At the r2SCAN+rVV10 level, C$_{6}$H$_{4}$BrNO$_{2}$ (P2$_{1}$/c, no. 14) shows a C 2p electron count per atom (filled states) of 2.6, a centroid of the occupied C 2p PDOS (E$_{VBM}$ = 0) of -5.03 eV, a H 1s electron count per atom (filled states) of 0.6, a centroid of the occupied H 1s PDOS (E$_{VBM}$ = 0) of -5.99 eV, an O 2p electron count per atom (filled states) of 4.7 and a centroid of the occupied O 2p PDOS (E$_{VBM}$ = 0) of -3.54 eV.